First-principles data

The reaction Mo(CO)6 → Mo(CO)5* + CO at a full inhibitor layer of 1,2,4-triazole (bound by triazole + OH* → C2H2N3* + H2O; 3.4 per nm²) on amorphous SiO₂ film surface with an areal OH density of 4.1/nm² (1.45 nm² supercell) was studied in rev-vdW-DF2//r2SCAN+rVV10 (remark: not checked against measurements; one patch of a glass that a learned potential made; the slab has a lower form), where its E_TS − E(separated reactants) equals 1.32 eV, its barrier height measured from the adsorbed state equals 1.81 eV, its ΔE‡ shift of the TS level by the inhibitor (inhibited − uninhibited, best site on each) equals 0.80 eV, its energy of the adsorbed products relative to the separated reactants equals 1.09 eV and its ΔE, separated reactants → separated products equals 1.24 eV.